DFT results

compound, space group, system, method, result
La2Rh3Zn, R-3m, -, HSEsol, computed electronic band gap 0.00 eV
tetragonal Au₂CdSiTe₄, "I4̄2m, No. 121", -, DFT-HSE06, m_h* (harmonic average over directions) 0.094 m_0
HfZrTi2N4, I4/mmm, -, PET-OMAD-S (machine-learned potential), formation energy per atom -1.91 eV/atom
hexagonal VMoSe₂Te₂, "P6̄m2, No. 187", -, r2SCAN+rVV10, frequency of the lowest Γ-point optical mode (negative values denote imaginary frequencies) 24.17 cm-1
rhombohedral LiRhSe₂, "R3̄m, No. 166", -, PET-OMAD-S (machine-learned potential), atomic volume 17.7 Å³/atom
tetragonal Sc₄HfCd, "P4/mmm, No. 123", -, rev-vdW-DF2, electronic density of states near the Fermi level (within about 0.2 eV) 1.511 states/eV per atom
orthorhombic Ba₄P₂O, "Cmce, No. 64", -, DFT-r2SCAN, atomic volume 31.9 Å³/atom
cubic NbRhPb, "F4̄3m, No. 216", -, PET-OMat-S (machine-learned potential), formation energy per atom -0.12 eV/atom
tetragonal Cs₂SbOF₅, "I4mm, No. 107", -, MS-PBEl, CBM effective mass 0.95 m_0
orthorhombic tridymite (SiO₂), "C222₁, No. 20", +0.5% biaxial strain in the (001) plane, non-SCC DFTB (tight binding), E_strained − E_unstrained 0.162 meV atom⁻¹; direction-averaged in-plane stress σ_ip (positive for tension) 0.377 GPa
orthorhombic FeRuSi₈, "Cmmm, No. 65", -, DFT-r2SCAN, elastic-constant Debye temperature T_D 577.4 K
rhombohedral In₂Al₂P₃Sb, "R3m, No. 160", -, r2SCAN+rVV10, computed minimum vertical band gap 0.825 eV
triclinic CaHgAs, "P1̄, No. 2", -, DFT-PBEsol, atomic volume 24.9 Å³/atom
rhombohedral InGaPAs, "R3m, No. 160", "-4.5% biaxial strain in the (0001) plane, other dimensions held", DFT-HSE06, average nearest-neighbor distance ⟨d_NN⟩ 2.395 Å; smallest first-neighbour distance of gallium 2.322 Å; distance from gallium to the furthest atom in its first coordination sphere 2.403 Å
cubic V₂MoIr, "Fm3̄m, No. 225", -, DFT-r2SCAN, electron-phonon resistivity at 300 K 47.7 μΩ-cm
cubic ZrRu₃B, "Pm3̄m, No. 221", -, DFT-r2SCAN, electronic density of states near the Fermi level (within about 0.2 eV) 0.441 states/eV per atom